Computed values

According to r2SCAN+D4, HgS$_{5}$Zn$_{4}$ (I$\bar{4}$m2, tetragonal) (remark: without LO-TO splitting) has a highest zone-center phonon of 333 cm⁻¹.
According to DFT-PBEsol, AlAs$_{2}$In$_{3}$Sb$_{2}$ (Pmm2, orthorhombic) (+3% uniaxial strain along [010], other dimensions held) (remark: without LO-TO splitting) has a highest zone-center phonon of 307 cm⁻¹.
At the PET-MAD-S 1.6 (machine-learned potential) level, Ge$_{4}$S$_{4}$SeSn$_{2}$Te (Cm, monoclinic) (-0.5% biaxial strain in the (001) plane) (remark: doubtful: it relaxed to a cell whose proportions differ from the given one's by over 8%; without LO-TO splitting) shows a highest zone-center phonon of 271 cm⁻¹.
At the DFT-HSE06 level, TaW$_{4}$ (I4/m, tetragonal) (remark: without LO-TO splitting) shows a highest zone-center phonon of 223 cm⁻¹.
According to SOGGA, CuIn (P6$_{3}$/mmc, hexagonal) (at 10 GPa) (remark: without LO-TO splitting) has a highest zone-center phonon of 304 cm⁻¹.
According to DFT-r2SCAN, Pt2Mo-type Ni$_{2}$V (+3% uniaxial strain along [001]) (remark: without LO-TO splitting) has a highest zone-center phonon of 275 cm⁻¹.
According to optB88-vdW, AlIn$_{3}$P$_{3}$Sb (Pmm2, orthorhombic) (+3% biaxial strain in the (100) plane) (remark: without LO-TO splitting) has a highest zone-center phonon of 342 cm⁻¹.
According to PET-OMAD-S (machine-learned potential), N$_{2}$TaTi (P$\bar{3}$m1, trigonal) (remark: without LO-TO splitting) has a highest zone-center phonon of 497 cm⁻¹.
According to DFT-HSE06, CuLaPdZn (R3m, rhombohedral) (-3.6% biaxial strain in the (11-20) plane) (remark: without LO-TO splitting) has a highest zone-center phonon of 208 cm⁻¹.
According to DFT-PBEsol, HfRu$_{2}$Ti (Fm$\bar{3}$m, cubic) (+2.4% biaxial strain in the (001) plane, other dimensions held) (remark: without LO-TO splitting) has a highest zone-center phonon of 228 cm⁻¹.
According to PET-OMat-S (machine-learned potential), Cd$_{5}$STe$_{4}$ (I$\bar{4}$, tetragonal) (+2.25% shear strain between [001] and [110]) (remark: without LO-TO splitting) has a highest zone-center phonon of 235 cm⁻¹.
At the MACE-MPA-0 (machine-learned potential) level, AgGaGeO4 (I-4) (remark: without LO-TO splitting) shows a highest zone-center phonon of 770 cm⁻¹.